First-principles data

As measured, unstrained BeTe (zinc blende, F-43m) has a band gap of 2.8 eV (300 K, indirect, optical reflection). HSE predicts that BeTe in F-43m (+1.2% biaxial strain in the (110) plane) has a computed bandgap of 2.7 eV. GGA-PBEsol predicts that Ag<sub>2</sub>GeSn in #123 has an average volume per atom of 19 Å³ per atom.